Computed values

| formula | system | method | remark | result |
|---|---|---|---|---|
| MoO₂I₂* → MoO₂I* + I* on Mo(110) precovered with 14.3 Zn/nm² | 1.12 nm² of surface per periodic cell | harmonic transition-state theory on optB88-vdW//rev-vdW-DF2 | the same calculation in rev-vdW-DF2 missed its lab check on clean surfaces' barriers; may be too fast, as any rise to the separated fragments isn't counted | log10 of the reaction probability per collision from the gas (300 °C) 0.0 |
| reaction Ru(EtCp)(dmpd)* → Ru(EtCp)* + dmpd* on Ru(10-15) precovered with 5.9 CO per nm² | 1.69 nm² cell, dmpd: 2,4-dimethylpentadienyl | harmonic transition-state theory on optB88-vdW//rev-vdW-DF2 | the same calculation in rev-vdW-DF2 missed its lab check on clean surfaces' barriers; the barrier may be too high, as the path starts above the reactants' lowest state; any barrier to entering the layer is left out; only an estimate, as no saddle converged; may be too fast, as any rise to the separated fragments isn't counted | log10 of the reaction probability per collision from the gas (300 °C, if the layer doesn't block it) 0.0 |